Calculated properties

RPBE on rescaled r2SCAN geometries predicts that a substrate-free layer, 0.21 nm thick, parallel to the (110) plane of OsSi (osmium monosilicide) in Pm-3m (1 monolayer) (remark: not checked against measurements) has a per-atom excess energy E_exc vs. bulk (0 K) of 1.510 eV/atom and an energy relative to bulk, normalised to the nominal surface area (T = 0 K) of 1.94 J/m².